{"compound": "InPd6V", "space_group": "P4/mmm, No. 123", "method": "r²SCAN with spin–orbit coupling", "orbital moments (spins along c, V) [μB]": 0.010, "orbital moments (spins along a, V) [μB]": 0.010}
{"compound": "GaZn2Fe", "space_group": "I4/mmm, No. 139", "method": "r²SCAN with spin–orbit coupling", "orbital moments (spins along c, Fe) [μB]": 0.048, "orbital moments (spins along c, Ga) [μB]": -0.005, "orbital moments (spins along a, Fe) [μB]": 0.053, "orbital moments (spins along a, Ga) [μB]": -0.001}
{"compound": "Pt2RhV", "space_group": "P4/mmm, No. 123", "method": "r²SCAN with spin–orbit coupling", "orbital moments (spins along c, Rh) [μB]": 0.038, "orbital moments (spins along c, Pt) [μB]": 0.055, "orbital moments (spins along a, V) [μB]": 0.005, "orbital moments (spins along a, Rh) [μB]": 0.028, "orbital moments (spins along a, Pt) [μB]": 0.052}
{"compound": "NiFe2B2", "space_group": "Cmmm, No. 65", "method": "r²SCAN with spin–orbit coupling", "orbital moments (spins along a, Fe) [μB]": 0.038, "orbital moments (spins along c, Fe) [μB]": 0.045}
{"compound": "Mn2PdAu", "space_group": "Pmmm", "method": "r²SCAN with spin–orbit coupling", "orbital moments (spins along b, Mn) [μB]": 0.004, "orbital moments (spins along c, Mn) [μB]": 0.004}
{"compound": "RuGaLi4O6", "space_group": "C2, No. 5", "method": "r²SCAN with spin–orbit coupling", "orbital moments (spins along [0.26 −0.03 1], Ru) [μB]": -0.013, "orbital moments (spins along [0.15 1 0.10], Ru) [μB]": -0.009}
{"compound": "Pt3MnO6", "space_group": "Cmmm, No. 65", "method": "r²SCAN with spin–orbit coupling", "orbital moments (spins along a, Mn) [μB]": 0.003, "orbital moments (spins along c, Mn) [μB]": 0.004}
{"compound": "Ga3MnCa", "space_group": "I-4m2, No. 119", "method": "r²SCAN with spin–orbit coupling", "orbital moments (spins along c, Mn) [μB]": 0.015, "orbital moments (spins along a, Mn) [μB]": 0.012}